Calculated properties

## Fe3Pd (space group P-3m1)
EAM (force field) results
bulk modulus B$_0$: 125 GPa

## Mn6PbGaC2 (space group P4/mmm)
DFT (r2SCAN) results
D(E) averaged from about 0.2 eV below to about 0.2 eV above E$_F$: 0.583 states/eV per atom
spin polarization near the Fermi level: -18.60 %
largest on-site spin moment: 3.273 Bohr magnetons

## BaPO3 (space group P21/c), +3% uniaxial strain along [100]
DFT-PBE results
computed VBM–CBM gap: 5.22 eV

## TiTaW$_2$ (space group P4/mmm)
DFT-PBEsol results
remark: without LO-TO splitting
highest phonon wavenumber at q = 0 (without LO–TO splitting): 268 cm^-1

## MgZnO$_2$ (space group P3m1)
DFT (r2SCAN) results
heat of formation: -2.24 eV/atom

## MgCd$_2$Hg$_3$Se$_6$ (space group P3m1)
SevenNet-l3i5 (machine-learned potential) results
cell volume per atom: 29.9 A^3/atom

## Mn$_6$Ni$_2$CN (space group P4/mmm)
DFT-PBE results
D(E) averaged from about 0.2 eV below to about 0.2 eV above E$_F$: 0.633 states/eV per atom
spin polarization near the Fermi level: -19.94 %
largest on-site spin moment: 2.686 Bohr magnetons

## Pt4GeV (space group P-6m2), -1.2% biaxial strain in the (0001) plane
AM05 results
D(E) averaged from about 0.2 eV below to about 0.2 eV above E$_F$: 0.968 states/eV per atom
spin polarization near the Fermi level: 27.96 %
largest on-site spin moment: 0.786 Bohr magnetons
strain energy: 6.096 meV per atom
mean biaxial stress (tension positive): -5.454 GPa

## ScSi$_2$NbO$_8$ (space group I-4m2), -2.4% biaxial strain in the (110) plane
LAK results
conduction-band effective mass: 1.93 m₀

## SnGe2SiO8 (space group C2/m), -0.5% biaxial strain in the (001) plane
DFT-PBEsol results
cell volume per atom: 9.6 A^3/atom

## zinc oxide, -3% biaxial strain in the (11-20) plane
DFT-PBE results
strain energy: 12.17 meV per atom
mean biaxial stress (tension positive): -4.908 GPa

## HfSSe, sheet
DFT (r2SCAN) results
remark: doubtful
E$_{vac}$ − E$_{VBM}$: 5.90 eV

## Mg$_4$Se$_3$Te (space group Cm), +3% biaxial strain in the (001) plane
DFT-PBEsol results
longest center-to-vertex distance in the Mg coordination polyhedron: 2.779 Å
ε$_{zz}$ (z normal to the (001) plane): -3.559 %

## Sr$_3$CaCo$_2$O$_6$ (space group Cm)
DFT (r2SCAN) results
largest on-site spin moment: 2.510 Bohr magnetons

## W2GeSi3 (space group Pm)
DFT-PBEsol results
D(E) averaged from about 0.4 eV below to about 0.4 eV above E$_F$: 0.159 states/eV per atom

## molybdenum monoarsenide (space group P6$_3$/mmc)
DFT-PBE results
D(E) averaged from about 0.2 eV below to about 0.2 eV above E$_F$: 0.504 states/eV per atom